compound; space group; system; theory; remark; result
monoclinic Pd6CuAu; P2/m, No. 10; -; PET-OMat-S (machine-learned potential); -; formation energy from the elements -0.1 eV per atom
tetragonal MnNi2Ga3; P4/mmm, No. 123; -; DFT-HSE06; not the ground state; "density of states N(E) averaged over approximately EF ± 0.4 eV 0.314 states/eV per atom; largest local spin magnetic moment μ_spin 3.925 Bohr magnetons"
cubic NaAu3TiTe4; P-43m, No. 215; -; DFT-r2SCAN; -; volume 30 Å^3/atom
rhombohedral CoNiSe3; R-3, No. 148; -; DFT-PBEsol; without LO-TO splitting; highest phonon wavenumber at q = 0 (without LO–TO splitting) 262 1/cm
Fe3PtPdNi7; Pmmm; -; DFT-PBEsol; -; volume 11 Å^3/atom
CsTcI6; R-3m; -; DFT-r2SCAN; -; formation energy from the elements -0.6 eV per atom
tetragonal AgCu2I4; P-42m, No. 111; (110) plane strained biaxially by +2%, remaining dimensions unchanged; DFT-r2SCAN; -; "density of states N(E) averaged over approximately EF ± 0.2 eV 0.824 states/eV per atom; elastic strain energy 4.586 meV/atom; average of the two in-plane principal stresses (tension taken as positive) 1.047 GPa"
Sc3Ga2Al2N7; R3m; +2.4% uniaxial strain along [11-20]; DFT-HSE06; -; "unit-cell parameter a 3.041 Å; unit-cell parameter c 51.61 Å; ρ 5.061 g/cm³; avg. NN distance rNN 2.097 Å; d_min(Ga–first shell) 2.075 Å; longest center-to-vertex distance in the Ga coordination polyhedron 2.183 Å"
tetragonal CaFeRhP2; I-4m2, No. 119; -; DFT-PBEsol; -; "ρ 5.933 g/cm³; avg. NN distance rNN 2.429 Å; unit-cell parameter a 3.885 Å; unit-cell parameter c 9.670 Å; average Fe-site bond length (4 nearest neighbors) 2.285 Å"
trigonal Cd2Mn2SeTe3; P3m1, No. 156; at the lattice parameters of Cd2Zn2SeTe3; PBEsol+DMFT; -; "highest long-lived on-site d-electron moment in the paramagnetic (PM) phase 4.828 Bohr magnetons; maximum equal-time d-shell moment 4.846 Bohr magnetons"
triclinic Co9AgCu2; P-1, No. 2; P-1-type order, 67% pairs of dissimilar atoms; MACE-MPA-0 (machine-learned potential); -; bulk modulus B0 171 GPa
monoclinic CaNbVO6; Cm, No. 8; +4.5% [010]/[100] shear strain; r2SCAN+rVV10; doubtful; me* 2.53 m₀